We ran optB88-vdW//rev-vdW-DF2 on the reaction Ru(CH2CHCHCH2)(PhEt)(g) + 8 CH3OH(g) → Ru(s) + 8 CO(g) + 12 CH4(g) (PhEt: ethylbenzene) (remark: this method missed its lab check, putting depositions too far uphill) and found that its electronic reaction energy ΔE_r is -1.18 eV, its reaction Gibbs energy at 200 °C with all gaseous species at partial pressures of 1 bar is -9.69 eV, its reaction Gibbs energy at 300 °C with all gaseous species at partial pressures of 1 bar is -11.21 eV and its reaction Gibbs energy at 400 °C with all gaseous species at partial pressures of 1 bar is -12.71 eV.
We ran rev-vdW-DF2 on the reaction Ir(CH2CHCHCH2)Cp(g) + 1/4 N2H4(g) → Ir(s) + CpH(g) + CH2CHCHCH2(g) + 1/4 N2(g) (remark: this method missed its lab check, putting depositions too far uphill) and found that its electronic reaction energy ΔE_r is -0.69 eV, its reaction Gibbs energy at 200 °C with all gaseous species at partial pressures of 1 bar is -1.66 eV, its reaction Gibbs energy at 300 °C with all gaseous species at partial pressures of 1 bar is -1.84 eV and its reaction Gibbs energy at 400 °C with all gaseous species at partial pressures of 1 bar is -2.02 eV.
We ran optB88-vdW//rev-vdW-DF2 on the reaction IrF6(g) + 3/2 Al(CH3)3(g) → IrAl(s) + 1/2 AlF3(g) + 9/2 CH3F(g) (remark: this method missed its lab check, putting depositions too far uphill) and found that its electronic reaction energy ΔE_r is -7.43 eV, its reaction Gibbs energy at 200 °C with all gaseous species at partial pressures of 1 bar is -8.57 eV, its reaction Gibbs energy at 300 °C with all gaseous species at partial pressures of 1 bar is -8.83 eV and its reaction Gibbs energy at 400 °C with all gaseous species at partial pressures of 1 bar is -9.07 eV.
We ran optB88-vdW//rev-vdW-DF2 on the reaction 3 MoO2Br2(g) + 4 CO(g) → Mo(s) + 2 MoOBr3(g) + 4 CO2(g) (remark: this method missed its lab check, putting depositions too far uphill) and found that its electronic reaction energy ΔE_r is -2.18 eV, its reaction Gibbs energy at 200 °C with all gaseous species at partial pressures of 1 bar is -1.03 eV, its reaction Gibbs energy at 300 °C with all gaseous species at partial pressures of 1 bar is -0.85 eV and its reaction Gibbs energy at 400 °C with all gaseous species at partial pressures of 1 bar is -0.67 eV.
We ran optB88-vdW//rev-vdW-DF2 on the reaction TaCl5(g) + 2 SiCl4(g) + 13/2 H2(g) → TaSi2(s) + 13 HCl(g) (remark: this method missed its lab check, putting depositions too far uphill) and found that its electronic reaction energy ΔE_r is 9.44 eV, its reaction Gibbs energy at 200 °C with all gaseous species at partial pressures of 1 bar is 6.82 eV, its reaction Gibbs energy at 300 °C with all gaseous species at partial pressures of 1 bar is 6.27 eV and its reaction Gibbs energy at 400 °C with all gaseous species at partial pressures of 1 bar is 5.72 eV.
We ran RPBE//rev-vdW-DF2 on the reaction 1/4 TiSi2(s) + Ti(CH3)Cl3(g) → 1/2 SiC(s) + 1/2 TiC(s) + 3/4 TiCl4(g) + 3/2 H2(g) (remark: this method missed its lab check, putting depositions too far uphill) and found that its electronic reaction energy ΔE_r is 0.02 eV, its reaction Gibbs energy at 200 °C with all gaseous species at partial pressures of 1 bar is -0.71 eV, its reaction Gibbs energy at 300 °C with all gaseous species at partial pressures of 1 bar is -0.81 eV and its reaction Gibbs energy at 400 °C with all gaseous species at partial pressures of 1 bar is -0.91 eV.
When the reaction 1/2 [RhCl(CO)2]2(g) + 1/6 (CH3)2NNH2(g) → Rh(s) + 1/3 HCN(g) + 2 CO(g) + HCl(g) is calculated with rev-vdW-DF2 (remark: this method missed its lab check, putting depositions too far uphill), the electronic reaction energy ΔE_r is 2.10 eV, the reaction Gibbs energy at 200 °C with all gaseous species at partial pressures of 1 bar is 0.07 eV, the reaction Gibbs energy at 300 °C with all gaseous species at partial pressures of 1 bar is -0.31 eV and the reaction Gibbs energy at 400 °C with all gaseous species at partial pressures of 1 bar is -0.68 eV.
We ran optB88-vdW//rev-vdW-DF2 on the reaction 28 TiAl(s) + Ti(N(CH3)2)2Cl2(g) → 14 TiAl2(s) + TiCl2(s) + 2 Ti2N(s) + 6 TiH2(s) + 4 TiC(s) (remark: this method missed its lab check, putting depositions too far uphill) and found that its electronic reaction energy ΔE_r is -18.77 eV, its reaction Gibbs energy at 200 °C with all gaseous species at partial pressures of 1 bar is -17.26 eV, its reaction Gibbs energy at 300 °C with all gaseous species at partial pressures of 1 bar is -16.74 eV and its reaction Gibbs energy at 400 °C with all gaseous species at partial pressures of 1 bar is -16.25 eV.
We ran optB88-vdW//rev-vdW-DF2 on the reaction Ni(dmap)2(g) + 2/3 Si3H8(g) → NiSi2(s) + CH3N(CH3)CH2C(CH3)O(g) + CH3CHCH2(g) + CH3NCH2(g) + 8/3 H2(g) + H2O(g) (dmap: 1-dimethylamino-2-propoxide) (remark: this method missed its lab check, putting depositions too far uphill) and found that its electronic reaction energy ΔE_r is 0.39 eV, its reaction Gibbs energy at 200 °C with all gaseous species at partial pressures of 1 bar is -3.74 eV, its reaction Gibbs energy at 300 °C with all gaseous species at partial pressures of 1 bar is -4.51 eV and its reaction Gibbs energy at 400 °C with all gaseous species at partial pressures of 1 bar is -5.28 eV.
We ran rev-vdW-DF2 on the reaction 3 Ir(C2H4)2Cp(g) + 5 SiH3CH3(g) → Ir3Si5(s) + 3 CpH(g) + 17/2 C2H4(g) + 17/2 H2(g) (remark: this method missed its lab check, putting depositions too far uphill) and found that its electronic reaction energy ΔE_r is -1.39 eV, its reaction Gibbs energy at 200 °C with all gaseous species at partial pressures of 1 bar is -9.54 eV, its reaction Gibbs energy at 300 °C with all gaseous species at partial pressures of 1 bar is -11.05 eV and its reaction Gibbs energy at 400 °C with all gaseous species at partial pressures of 1 bar is -12.56 eV.
We ran optB88-vdW//rev-vdW-DF2 on the reaction Rh(CH2CHCH2)(CO)2(g) + AlI3(g) + 1/2 H2(g) → RhAl(s) + CH3CHCH2(g) + 2 CO(g) + 3/2 I2(g) (remark: this method missed its lab check, putting depositions too far uphill) and found that its electronic reaction energy ΔE_r is 1.36 eV, its reaction Gibbs energy at 200 °C with all gaseous species at partial pressures of 1 bar is 0.11 eV, its reaction Gibbs energy at 300 °C with all gaseous species at partial pressures of 1 bar is -0.15 eV and its reaction Gibbs energy at 400 °C with all gaseous species at partial pressures of 1 bar is -0.40 eV.
When the reaction MoCl4(g) + 6 SiH2Cl2(g) → MoSi2(s) + 4 SiCl4(g) + 6 H2(g) is calculated with r²SCAN+rVV10//rev-vdW-DF2 (remark: this method missed its lab check, putting depositions too far uphill), the electronic reaction energy ΔE_r is -4.32 eV, the reaction Gibbs energy at 200 °C with all gaseous species at partial pressures of 1 bar is -5.16 eV, the reaction Gibbs energy at 300 °C with all gaseous species at partial pressures of 1 bar is -5.29 eV and the reaction Gibbs energy at 400 °C with all gaseous species at partial pressures of 1 bar is -5.43 eV.